Compound	Space group	Case	Method	Electron work function [eV]
PtPdSi2	P2_1/m, monoclinic	(010) slab, 7.1 Å film	r2SCAN meta-GGA	4.86